{"compound": "Cu4ZnCdSn2S8", "space_group": "C2", "system": "+2% biaxial strain in the (001) plane", "method": "HSEsol", "computed band gap E_g [eV]": 1.18}
{"compound": "Ag2Te3", "space_group": "#43", "system": "+3.6% shear strain between [001] and [100]", "method": "HSE06", "computed band gap E_g [eV]": 0.48}
{"compound": "VAlO3", "space_group": "P63/mmc", "method": "HSE06", "computed band gap E_g [eV]": 2.89}
{"compound": "CrPt2", "space_group": "I4/mmm", "method": "LDA", "near-Fermi-level density of states (DOS, window half-width ≈ 0.4 eV) [states/eV per atom]": 0.778, "highest spin moment of any atom [Bohr magnetons]": 1.725}
{"compound": "MgZnHfO4", "space_group": "#8", "method": "PBEsol", "remark": "doubtful: two programs disagree under PBEsol", "193 nm refractive index": 1.944}
{"compound": "WAlO4", "space_group": "C2/m", "system": "+1.2% biaxial strain in the (001) plane", "method": "HSE06", "computed minimum direct band gap [eV]": 2.399, "total energy per atom referenced to zero strain [meV atom⁻¹]": 3.705, "mean in-plane stress (negative in compression) [GPa]": 5.261}
{"compound": "Ti3ZrS3Se5", "space_group": "#8", "system": "at 8 GPa", "method": "r2SCAN+D3(BJ)", "remark": "doubtful: the average over energy may be far from the value at the Fermi level itself, and can even change the other way", "near-Fermi-level density of states (DOS, window half-width ≈ 0.4 eV) [states/eV per atom]": 0.241}
{"compound": "Ti3Ta3C4", "space_group": "P3m1", "method": "HSE06", "near-Fermi-level density of states (DOS, window half-width ≈ 0.2 eV) [states/eV per atom]": 0.445}
{"compound": "C4H10N2S4", "space_group": "#14", "method": "HSE06+D3(BJ)", "E_form [eV per atom]": -0.16}
{"compound": "MgBePb2P4", "space_group": "#82", "method": "PBEsol", "c33 [GPa]": 96.42, "c44 [GPa]": 39.84, "ν_H": 0.289, "polycrystalline longitudinal sound velocity [km s⁻¹]": 4.443, "polycrystalline transverse sound velocity [km s⁻¹]": 2.420, "Debye temperature from elastic wave velocities [K]": 281.9}
{"compound": "HfZrVN2", "space_group": "#8", "method": "r²SCAN", "mean atomic volume [Å3/atom]": 12.7}
{"compound": "MoWCoNi2Si4", "space_group": "#5", "system": "C2 order with 100% unlike pairs", "method": "r2SCAN+rVV10", "near-Fermi-level density of states (DOS, window half-width ≈ 0.4 eV) [states/eV per atom]": 0.452, "energy relative to the ordered Cm structure [meV atom⁻¹]": -0.815}
{"compound": "RhCo4Ga5", "space_group": "#123", "system": "-1% uniaxial strain along [001]", "method": "PBEsol", "avg. transverse strain ε_T [%]": 0.380}
{"compound": "ScBiO4", "space_group": "#65", "system": "at 6 GPa", "method": "DSH", "computed band gap E_g [eV]": 3.09}
{"compound": "AgCu2TiSe4", "space_group": "#121", "system": "on the lattice of AgCu2SnSe4", "method": "r²SCAN", "mean distance to the closest neighbouring atom [Å]": 2.464, "mean Ti-site bond distance (CN = 4) [Å]": 2.429}
{"compound": "Cd3ZnS3Se", "space_group": "Amm2", "method": "HSE06+BSE", "median energy of optical excitations [eV]": 5.243}
{"compound": "MgSc2Zr", "space_group": "#123", "method": "BEEF-vdW", "near-Fermi-level density of states (DOS, window half-width ≈ 0.2 eV) [states/eV per atom]": 1.166, "Fermi-surface average of v_F [10⁵ m/s]": 2.232}
{"compound": "Pt3Cu4", "space_group": "R3m", "system": "+2% biaxial strain in the (0001) plane", "method": "HSE06", "near-Fermi-level density of states (DOS, window half-width ≈ 0.2 eV) [states/eV per atom]": 0.346}
{"compound": "Ca2AuO2Cl", "space_group": "#166", "system": "+2% biaxial strain in the (0001) plane", "method": "LDA", "mean atomic volume [Å3/atom]": 18.1}
{"compound": "D019 Ni3In", "system": "+4.5% biaxial strain in the (0001) plane, other dimensions held", "method": "PBEsol", "near-Fermi-level density of states (DOS, window half-width ≈ 0.2 eV) [states/eV per atom]": 1.117, "spin polarization near the Fermi level [%]": -38.42, "highest spin moment of any atom [Bohr magnetons]": 0.186, "total energy per atom referenced to zero strain [meV atom⁻¹]": 51.62, "mean in-plane stress (negative in compression) [GPa]": 12.99}
{"compound": "C7H6N4O", "space_group": "#2", "method": "r2SCAN+D3(BJ)", "remark": "doubtful", "hole effective mass (harmonic mean over directions) [m_0]": 4.864}
{"compound": "NbNiPd", "space_group": "#59", "method": "WC", "remark": "doubtful: it includes the strain energy of another functional's geometry", "E_form [eV per atom]": -0.33}
{"compound": "AuAgBr5", "space_group": "#12", "system": "-0.8% biaxial strain in the (100) plane", "method": "vdW-DF-cx", "near-Fermi-level density of states (DOS, window half-width ≈ 0.2 eV) [states/eV per atom]": 0.435}
{"compound": "LiLa2AuO2S2", "space_group": "#115", "method": "HSE06", "electron band mass [m_0]": 0.36}